Simulation summary

the aqueous cleavage of the Si-N bond of Si(NH2)2F-NHSiH3 (a cluster model of silicon nitride) by F⁻, 6 further explicit waters, etchant at 1 mol/L, associative path / ωB97M-V/SMD//B3LYP-D4 (remark: this method missed its lab check) / electronic energy of the sixth intermediate relative to the separated reactants (adduct) -73.3 kJ/mol / electronic energy of the seventh transition state relative to the separated reactants (H transfer) -43.1 kJ/mol / electronic energy of the seventh intermediate relative to the separated reactants (adduct) -48.2 kJ/mol / electronic energy of the eighth transition state relative to the separated reactants (H transfer) -33.5 kJ/mol / electronic energy of the eighth intermediate relative to the separated reactants (adduct) -44.8 kJ/mol / electronic energy of the ninth transition state relative to the separated reactants (Si-N breaks) -38.7 kJ/mol